Computed values

formula  space group  theory  lattice thermal conductivity in its best direction at 300 K by the Boltzmann equation in r2SCAN [W/(m K)]
K2AgSb  Cmcm  r2SCAN meta-GGA  1.04